Calculated properties

Formula, Symmetry, Case, Functional, Remark, Result
L12 ZnPt3, -, r2SCAN-optimized geometry, HSE06, -, mean Fermi velocity 7.56 ×10⁵ m/s
cubic ordered Si0.5Ge0.5, F-43m, "Ge primary knock-on atom (PKA), primary knock-on atom with 4 bonds to Si, initial kinetic energy 17.2 eV, directed along [-0.08 -1 -0.75], 33° from head-on with a bonded neighbor, aimed 0.6 Å wide of the Ge atom 3.9 Å ahead, one 144-atom simulation at 0 K", r²SCAN, not checked against measurements, energy stored in the relaxed damage 3.00 eV